Calculated properties

Within PBE+U, HgV<sub>2</sub>P<sub>2</sub>O<sub>10</sub> (space group Fdd2, orthorhombic) is found to have a net spin moment of 0.13 Bohr magnetons per atom.